Calculated properties

Te on Ru's site at the coherent twin boundary on (111) in Ru in Fm-3m was studied in DFT-r2SCAN (remark: this method missed its lab check; the reference site may not be converged), where its change in the fault energy per 1% of sites (estimated for a dilute random solution) equals 25.3 mJ/m².